DFT results

[r2SCAN ΔSCF on r2SCAN+rVV10 geometries] uncovered (110) face of molybdenum, C atom (bonded to 3 H and C; one of 2 alike) of intact adsorbed Hf(MeCp)2Me(OMe), surface coverage 0.65 nm⁻² (remark: its lab check passed, but had no case like this; partly dissociated, with a bond stretched by over 18%; at best metastable, as a reacted form is lower): core-level C 1s binding energy (from the Fermi level, calibrated to one measured line) = 285.12 eV